Calculations on the ordered Hf₀.₅Ti₀.₅Si₂(010) surface (Amm2, orthorhombic) (film thickness 7.2 Å) with PET-OMAD-S (machine-learned potential) yield a surface formation energy of 2.02 J/m^2.
Calculations on the ordered Ge₀.₅Si₀.₅O₂(100) surface (Cmmm, orthorhombic) (film thickness 12.1 Å) with DFT (r2SCAN) (remark: doubtful: it includes the strain energy of another functional's geometry) yield a surface formation energy of 1.36 J/m^2.
With PET-MAD-S 1.6 (machine-learned potential), we obtain for the CaZrAl₂Pb₂(100) surface (I4mm, tetragonal) (film thickness 8.5 Å) a surface formation energy of 0.91 J/m^2.
With revPBE, we obtain for the ordered W₀.₅Mo₀.₅Si₂(100) surface (C2/m, monoclinic) (film thickness 3.9 Å) (remark: doubtful: it includes the strain energy of another functional's geometry) a surface formation energy of 2.37 J/m^2.
With MS2, we obtain for the tetragonal BaO₂(001) surface (film thickness 10.4 Å) (remark: doubtful: it includes the strain energy of another functional's geometry) a surface formation energy of 0.30 J/m^2.
Calculations on the (11-20) surface of CsCd4P3 (R-3m) (6.5 Å film) with r2SCAN+D3(BJ)-ATM yield a surface formation energy of 0.60 J/m^2.
With DFT (PBEsol), we obtain for the CaCuP(11-20) surface (P6₃/mmc, hexagonal) (film thickness 8.0 Å) a surface formation energy of 1.23 J/m^2.
With DFT-LDA, we obtain for the ordered Cd₀.₂Zn₀.₈S₀.₆Te₀.₄(11-20) surface (R3m, rhombohedral) (film thickness 8.3 Å) (remark: doubtful: it includes the strain energy of another functional's geometry) a surface formation energy of 0.35 J/m^2.
With DFT (PBE), we obtain for the Ba₂LaNbO₆(010) surface (C2/m, monoclinic) (film thickness 9.2 Å) a surface formation energy of 1.03 J/m^2.
With SevenNet-l3i5 (machine-learned potential), we obtain for the WCrSi₄(100) surface (C2/m, monoclinic) (film thickness 15.3 Å) a surface formation energy of 1.48 J/m^2.
Calculations on a (001) slab of stishovite (SiO₂) (P4₂/mnm, tetragonal) (film thickness 12.1 Å) with SevenNet-l3i5+D3(BJ) (machine-learned potential) yield a surface formation energy of 2.96 J/m^2. In experiments on SiO2 (phase not stated), the mean surface energy is 0.307 J/m² (silica).
With DFT (PBEsol), we obtain for the Hf₄PtCd(100) surface (C2/m, monoclinic) (film thickness 5.8 Å) (remark: doubtful: it includes the strain energy of another functional's geometry) a surface formation energy of 2.74 J/m^2.